ReB2-type WB2 in P63/mmc
functional: r²SCAN
mean atoms-in-molecules (AIM) basin volume for W: 12.9 Å³
mean atoms-in-molecules (AIM) basin volume for B: 7.8 Å³

Ba2Au7Sn in P-4m2
functional: r²SCAN
mean atoms-in-molecules (AIM) basin volume for Ba: 26.0 Å³
mean atoms-in-molecules (AIM) basin volume for Au: 24.6 Å³
mean atoms-in-molecules (AIM) basin volume for Sn: 23.2 Å³

orthorhombic YTi₂Sn in Cmcm, orthorhombic
functional: r²SCAN
mean atoms-in-molecules (AIM) basin volume for Y: 17.9 Å³
mean atoms-in-molecules (AIM) basin volume for Ti: 16.1 Å³
mean atoms-in-molecules (AIM) basin volume for Sn: 38.1 Å³

monoclinic CuCrRuO₆ in Cc, monoclinic
functional: r2SCAN+U
mean atoms-in-molecules (AIM) basin volume for Cu: 9.2 Å³
mean atoms-in-molecules (AIM) basin volume for Cr: 6.7 Å³
mean atoms-in-molecules (AIM) basin volume for Ru: 9.4 Å³
mean atoms-in-molecules (AIM) basin volume for O: 11.3 Å³

tetragonal YV₂Ru₂ in I4/mmm, tetragonal
functional: r²SCAN
mean atoms-in-molecules (AIM) basin volume for Y: 15.5 Å³
mean atoms-in-molecules (AIM) basin volume for V: 11.7 Å³
mean atoms-in-molecules (AIM) basin volume for Ru: 24.5 Å³

La6P3OS2 in C2/m
functional: r2SCAN+rVV10
mean atoms-in-molecules (AIM) basin volume for La: 22.3 Å³
mean atoms-in-molecules (AIM) basin volume for P: 30.8 Å³
mean atoms-in-molecules (AIM) basin volume for O: 17.8 Å³
mean atoms-in-molecules (AIM) basin volume for S: 27.7 Å³

triclinic Ca₂La₃NpN₆ in P-1, triclinic
functional: r²SCAN
mean atoms-in-molecules (AIM) basin volume for Ca: 12.8 Å³
mean atoms-in-molecules (AIM) basin volume for La: 19.7 Å³
mean atoms-in-molecules (AIM) basin volume for Np: 16.8 Å³
mean atoms-in-molecules (AIM) basin volume for N: 16.7 Å³

triclinic CaCrP₂O₇ in P-1, triclinic
functional: r2SCAN+U
mean atoms-in-molecules (AIM) basin volume for Ca: 12.2 Å³
mean atoms-in-molecules (AIM) basin volume for Cr: 11.1 Å³
mean atoms-in-molecules (AIM) basin volume for P: 2.8 Å³
mean atoms-in-molecules (AIM) basin volume for O: 14.9 Å³

rhombohedral KNa₂ScI₆ in R3, rhombohedral
functional: r2SCAN+rVV10
mean atoms-in-molecules (AIM) basin volume for K: 22.3 Å³
mean atoms-in-molecules (AIM) basin volume for Na: 10.2 Å³
mean atoms-in-molecules (AIM) basin volume for Sc: 11.5 Å³
mean atoms-in-molecules (AIM) basin volume for I: 54.5 Å³

monoclinic Tl₅Ti₂Cl₁₂ in C2, monoclinic
functional: r2SCAN+U+rVV10
mean atoms-in-molecules (AIM) basin volume for Tl: 30.3 Å³
mean atoms-in-molecules (AIM) basin volume for Ti: 9.1 Å³
mean atoms-in-molecules (AIM) basin volume for Cl: 29.5 Å³

SrOsO3 in Pnma
functional: r²SCAN
mean atoms-in-molecules (AIM) basin volume for Sr: 15.2 Å³
mean atoms-in-molecules (AIM) basin volume for Os: 11.6 Å³
mean atoms-in-molecules (AIM) basin volume for O: 11.6 Å³

orthorhombic V₂ReSi in Ama2, orthorhombic
functional: r²SCAN
mean atoms-in-molecules (AIM) basin volume for V: 9.8 Å³
mean atoms-in-molecules (AIM) basin volume for Re: 17.9 Å³
mean atoms-in-molecules (AIM) basin volume for Si: 14.4 Å³

monoclinic Rb₂UCl₆ in P2₁/c, monoclinic
functional: r2SCAN+U
mean atoms-in-molecules (AIM) basin volume for Rb: 29.0 Å³
mean atoms-in-molecules (AIM) basin volume for U: 18.9 Å³
mean atoms-in-molecules (AIM) basin volume for Cl: 36.4 Å³

rhombohedral La₃Pd₂Pt₇ in R-3m, rhombohedral
functional: r²SCAN
mean atoms-in-molecules (AIM) basin volume for La: 19.9 Å³
mean atoms-in-molecules (AIM) basin volume for Pd: 17.1 Å³
mean atoms-in-molecules (AIM) basin volume for Pt: 19.7 Å³

monoclinic Na₂MoReO₆ in P2₁/c, monoclinic
functional: r2SCAN+U
mean atoms-in-molecules (AIM) basin volume for Na: 8.0 Å³
mean atoms-in-molecules (AIM) basin volume for Mo: 10.9 Å³
mean atoms-in-molecules (AIM) basin volume for Re: 8.9 Å³
mean atoms-in-molecules (AIM) basin volume for O: 13.0 Å³

tetragonal Ti₃Au₂Al in P4/mmm, tetragonal
functional: r²SCAN
mean atoms-in-molecules (AIM) basin volume for Ti: 11.7 Å³
mean atoms-in-molecules (AIM) basin volume for Au: 22.5 Å³
mean atoms-in-molecules (AIM) basin volume for Al: 19.9 Å³

orthorhombic GdCrO₃ in Pnma, orthorhombic
functional: r2SCAN+U
mean atoms-in-molecules (AIM) basin volume for Gd: 13.8 Å³
mean atoms-in-molecules (AIM) basin volume for Cr: 7.4 Å³
mean atoms-in-molecules (AIM) basin volume for O: 11.6 Å³

orthorhombic SrPdSb₃ in Pbcm, orthorhombic
functional: r2SCAN+rVV10
mean atoms-in-molecules (AIM) basin volume for Sr: 19.9 Å³
mean atoms-in-molecules (AIM) basin volume for Pd: 19.1 Å³
mean atoms-in-molecules (AIM) basin volume for Sb: 31.2 Å³

monoclinic VCr₂Pd₈ in C2/m, monoclinic
functional: r²SCAN
mean atoms-in-molecules (AIM) basin volume for V: 10.1 Å³
mean atoms-in-molecules (AIM) basin volume for Cr: 10.9 Å³
mean atoms-in-molecules (AIM) basin volume for Pd: 16.2 Å³

monoclinic Li₂SeO₄·H₂O in P2₁, monoclinic
functional: r²SCAN
mean atoms-in-molecules (AIM) basin volume for Li: 3.1 Å³
mean atoms-in-molecules (AIM) basin volume for H: 2.2 Å³
mean atoms-in-molecules (AIM) basin volume for Se: 8.2 Å³
mean atoms-in-molecules (AIM) basin volume for O: 18.5 Å³

orthorhombic CaLa₂Pd in Pnma, orthorhombic
functional: r²SCAN
mean atoms-in-molecules (AIM) basin volume for Ca: 18.2 Å³
mean atoms-in-molecules (AIM) basin volume for La: 37.3 Å³
mean atoms-in-molecules (AIM) basin volume for Pd: 37.5 Å³

cubic Pa₂Ru₆P in Fm-3m, cubic
functional: r²SCAN
mean atoms-in-molecules (AIM) basin volume for Pa: 18.2 Å³
mean atoms-in-molecules (AIM) basin volume for Ru: 16.4 Å³
mean atoms-in-molecules (AIM) basin volume for P: 10.9 Å³

orthorhombic CrAmS₃ in Pnma, orthorhombic
functional: r²SCAN
mean atoms-in-molecules (AIM) basin volume for Cr: 9.6 Å³
mean atoms-in-molecules (AIM) basin volume for Am: 19.2 Å³
mean atoms-in-molecules (AIM) basin volume for S: 22.0 Å³

triclinic CoTa₃(PO₄)₆ in P1, triclinic
functional: r2SCAN+U
mean atoms-in-molecules (AIM) basin volume for Co: 7.3 Å³
mean atoms-in-molecules (AIM) basin volume for Ta: 8.9 Å³
mean atoms-in-molecules (AIM) basin volume for P: 2.8 Å³
mean atoms-in-molecules (AIM) basin volume for O: 16.3 Å³

SrSn5Se6 in C2/m
functional: r2SCAN+rVV10
mean atoms-in-molecules (AIM) basin volume for Sr: 19.1 Å³
mean atoms-in-molecules (AIM) basin volume for Sn: 24.0 Å³
mean atoms-in-molecules (AIM) basin volume for Se: 32.1 Å³

tetragonal Sr₂MgZnBi₄ in I-4m2, tetragonal
functional: r2SCAN+rVV10
mean atoms-in-molecules (AIM) basin volume for Sr: 21.1 Å³
mean atoms-in-molecules (AIM) basin volume for Mg: 7.4 Å³
mean atoms-in-molecules (AIM) basin volume for Zn: 21.1 Å³
mean atoms-in-molecules (AIM) basin volume for Bi: 43.1 Å³

Tl2VBr5 in Cmcm
functional: r2SCAN+U+rVV10
mean atoms-in-molecules (AIM) basin volume for Tl: 31.8 Å³
mean atoms-in-molecules (AIM) basin volume for V: 10.4 Å³
mean atoms-in-molecules (AIM) basin volume for Br: 34.3 Å³

cubic La₁₂MgNi₆ in Im-3, cubic
functional: r²SCAN
mean atoms-in-molecules (AIM) basin volume for La: 29.8 Å³
mean atoms-in-molecules (AIM) basin volume for Mg: 37.6 Å³
mean atoms-in-molecules (AIM) basin volume for Ni: 23.0 Å³

orthorhombic CoPt₄Cu₂ in Cmmm, orthorhombic
functional: r²SCAN
mean atoms-in-molecules (AIM) basin volume for Co: 10.3 Å³
mean atoms-in-molecules (AIM) basin volume for Pt: 16.5 Å³
mean atoms-in-molecules (AIM) basin volume for Cu: 10.2 Å³

Sr2ErMoO6 in P21/c
functional: r2SCAN+U
mean atoms-in-molecules (AIM) basin volume for Sr: 16.4 Å³
mean atoms-in-molecules (AIM) basin volume for Er: 12.2 Å³
mean atoms-in-molecules (AIM) basin volume for Mo: 9.2 Å³
mean atoms-in-molecules (AIM) basin volume for O: 13.9 Å³

trigonal RaCa₂MgSi₂O₈ in P-3, trigonal
functional: r²SCAN
mean atoms-in-molecules (AIM) basin volume for Ra: 24.8 Å³
mean atoms-in-molecules (AIM) basin volume for Ca: 11.8 Å³
mean atoms-in-molecules (AIM) basin volume for Mg: 4.6 Å³
mean atoms-in-molecules (AIM) basin volume for Si: 2.8 Å³
mean atoms-in-molecules (AIM) basin volume for O: 14.8 Å³

tetragonal BaEu₂PdO₅ in P4/mbm, tetragonal
functional: r²SCAN
mean atoms-in-molecules (AIM) basin volume for Ba: 22.6 Å³
mean atoms-in-molecules (AIM) basin volume for Eu: 14.5 Å³
mean atoms-in-molecules (AIM) basin volume for Pd: 16.1 Å³
mean atoms-in-molecules (AIM) basin volume for O: 12.6 Å³